DFT results

α-aluminum(III) oxide in R-3c, nitrogen substituting for oxygen neighboring zirconium substituting for aluminum (N$_\text{O}$–Zr$_\text{Al}$), defect charge 0, C1 point symmetry; PBEsol at r2SCAN's lattice; average distance between the defect N atom and 2 neighboring Al atoms: 1.863 Å